Computed values

Formula; Symmetry; measured; Method; Result
cubic Au7Pt; #225; -; r2SCAN meta-GGA; "density 19.00 g/cm³; energy above competing phases 4 meV/atom; cohesive energy 3.70 eV/atom; states at Fermi level 0.26 per eV per atom"
cubic CdNa7; #225; -; r2SCAN meta-GGA; "density 1.71 g/cm³; energy above competing phases 38 meV/atom; cohesive energy 1.07 eV/atom; states at Fermi level 0.55 per eV per atom"
triclinic As16S17; #1; -; r²SCAN+rVV10; "density 3.36 g/cm³; energy above competing phases 26 meV/atom; cohesive energy 3.21 eV/atom"
orthorhombic Au4Ba3Sn4; #71; -; r2SCAN meta-GGA; "density 8.56 g/cm³; energy above competing phases 14 meV/atom; cohesive energy 3.68 eV/atom; states at Fermi level 0.48 per eV per atom"
trigonal In2Sb2Se5; #164; -; r²SCAN+rVV10; "density 6.13 g/cm³; energy above competing phases 97 meV/atom; cohesive energy 3.10 eV/atom; states at Fermi level 0.22 per eV per atom"
cubic BaNbO6SrZr; #216; -; r2SCAN meta-GGA; "density 5.99 g/cm³; energy above competing phases 42 meV/atom; cohesive energy 6.61 eV/atom; states at Fermi level 0.22 per eV per atom"
orthorhombic GeNiSr; #62; -; r2SCAN meta-GGA; "density 5.38 g/cm³; energy above competing phases -32 meV/atom; cohesive energy 3.99 eV/atom; states at Fermi level 0.54 per eV per atom"
Ba3In2O5Te; P4/mmm; -; r2SCAN meta-GGA; "density 6.48 g/cm³; energy above competing phases -8 meV/atom; cohesive energy 4.77 eV/atom"
trigonal AgGa2NaO4; #164; -; r2SCAN meta-GGA; "density 6.26 g/cm³; energy above competing phases 7 meV/atom; cohesive energy 4.36 eV/atom"
rhombohedral OPYZn; #166; -; r²SCAN+rVV10; "density 5.13 g/cm³; energy above competing phases -47 meV/atom; cohesive energy 5.21 eV/atom"
monoclinic CuIrMg2O6; #14; -; r2SCAN meta-GGA; "density 6.46 g/cm³; energy above competing phases 48 meV/atom; cohesive energy 4.75 eV/atom; states at Fermi level 0.04 per eV per atom"
monoclinic F5InMg; #15; -; r2SCAN meta-GGA; "density 4.25 g/cm³; energy above competing phases 21 meV/atom; cohesive energy 4.44 eV/atom"
triclinic CuNi2O6Te; #1; -; r²SCAN+U; "density 6.37 g/cm³; energy above competing phases 31 meV/atom"
orthorhombic B4Cr3Si; #47; -; DFT (PBEsol); "density 5.77 g/cm³; energy above competing phases 34 meV/atom; states at Fermi level 0.44 per eV per atom"
BiPdSe; P213; density 9.86 g/cm³ (padmaite, calculated from X-ray cell); r²SCAN+rVV10; "density 9.67 g/cm³; energy above competing phases -31 meV/atom; cohesive energy 3.63 eV/atom; states at Fermi level 0.39 per eV per atom"
tetragonal copper aluminum ditelluride; #122; density 5.5 g/cm³ (chalcopyrite); r2SCAN meta-GGA; "density 5.25 g/cm³; energy above competing phases -37 meV/atom; cohesive energy 3.43 eV/atom"
orthorhombic MgSe3Zn2; #36; -; r²SCAN+rVV10; "density 4.59 g/cm³; energy above competing phases 19 meV/atom; cohesive energy 3.24 eV/atom"
tetragonal MgTe4Zn3; #121; -; r2SCAN meta-GGA; "density 5.08 g/cm³; energy above competing phases 13 meV/atom; cohesive energy 2.58 eV/atom"
orthorhombic magnesium tin nitride; -; -; r2SCAN meta-GGA; "density 5.10 g/cm³; energy above competing phases -111 meV/atom; cohesive energy 4.14 eV/atom"
tetragonal Se4TlY; #125; -; r2SCAN meta-GGA; "density 6.22 g/cm³; energy above competing phases 20 meV/atom; cohesive energy 3.78 eV/atom"
TiIn3; I4/mmm; -; r2SCAN meta-GGA; "density 7.75 g/cm³; energy above competing phases 91 meV/atom; cohesive energy 3.10 eV/atom; states at Fermi level 0.45 per eV per atom"
trigonal InRh3Y2; #164; -; r2SCAN meta-GGA; "density 8.94 g/cm³; energy above competing phases 14 meV/atom; cohesive energy 5.31 eV/atom; states at Fermi level 0.33 per eV per atom"
tetragonal N2TeTh2; #139; density 9.44 g/cm³ (U2N2Sb type, X-ray density, X-ray diffraction); r2SCAN meta-GGA; "density 9.28 g/cm³; energy above competing phases -368 meV/atom; cohesive energy 6.83 eV/atom"
trigonal AgCl6CrRb2; #164; -; r2SCAN meta-GGA; "density 3.21 g/cm³; energy above competing phases 10 meV/atom; cohesive energy 3.24 eV/atom"
orthorhombic Ba5Bi2O2; #46; -; r²SCAN+rVV10; "density 5.93 g/cm³; energy above competing phases 40 meV/atom; cohesive energy 4.37 eV/atom"
Li3Pd4Sb; Im-3m; -; r²SCAN+rVV10; "density 8.20 g/cm³; energy above competing phases -34 meV/atom; cohesive energy 3.74 eV/atom; states at Fermi level 0.14 per eV per atom"
monoclinic InNb4Ti; #12; -; r2SCAN meta-GGA; "density 8.05 g/cm³; energy above competing phases 89 meV/atom; cohesive energy 5.48 eV/atom; states at Fermi level 1.00 per eV per atom"
rhombohedral BSe3Y4; #166; -; r2SCAN meta-GGA; "density 5.44 g/cm³; energy above competing phases 121 meV/atom; cohesive energy 5.38 eV/atom; states at Fermi level 0.46 per eV per atom"
TlFeF3; Cmmm; -; r²SCAN+U; "density 7.21 g/cm³; energy above competing phases -18 meV/atom"
monoclinic O4TaZr; #14; -; r2SCAN meta-GGA; "density 7.54 g/cm³; energy above competing phases 116 meV/atom; cohesive energy 7.34 eV/atom; states at Fermi level 0.49 per eV per atom"
YMg3Rh; Cmcm; -; r2SCAN meta-GGA; "density 3.35 g/cm³; energy above competing phases 240 meV/atom; cohesive energy 3.10 eV/atom; states at Fermi level 0.58 per eV per atom"
orthorhombic thorium sesquiselenide; #62; -; r2SCAN meta-GGA; "density 8.79 g/cm³; energy above competing phases -12 meV/atom; cohesive energy 5.85 eV/atom; states at Fermi level 0.47 per eV per atom"